| Formula | Space group | System | Functional | Result |
|---|---|---|---|---|
| rhodochrosite (manganese carbonate) | - | - | DFT (PBEsol) | lowest optical phonon at the zone centre (negative if imaginary) 140.1 cm⁻¹ |
| MoSeTe | P-6m2 | +2.4% biaxial strain in the (0001) plane | rev-vdW-DF2 | lowest optical phonon at the zone centre (negative if imaginary) 24.20 cm⁻¹ |
| MgZnO2 | P3m1 | - | DFT (PBEsol) | lowest optical phonon at the zone centre (negative if imaginary) 130.8 cm⁻¹; mean electronic relative permittivity 3.804; long-wavelength refractive index (mean over directions) 1.950 |
| Na$_{3}$CuI$_{4}$ | P$\bar{4}$3m | - | MACE-MPA-0 (machine-learned potential) | lowest optical phonon at the zone centre (negative if imaginary) 25.77 cm⁻¹ |
| InAlPAs | R3m | +2% biaxial strain parallel to (0001) | PET-OMAD-S+D3(BJ) (machine-learned potential) | lowest optical phonon at the zone centre (negative if imaginary) 58.67 cm⁻¹ |
| PbGe3 | R3m | - | DFT (LDA) | lowest optical phonon at the zone centre (negative if imaginary) 44.08 cm⁻¹ |
| In2GaAlS6 | P-6m2 | - | MACE-MPA-0+D3(BJ) (machine-learned potential) | lowest optical phonon at the zone centre (negative if imaginary) -76.69 cm⁻¹ |
| GeSi2 | C2/m | +3% biaxial strain in the (001) plane, other dimensions held | DFT (PBEsol) | lowest optical phonon at the zone centre (negative if imaginary) 102.7 cm⁻¹ |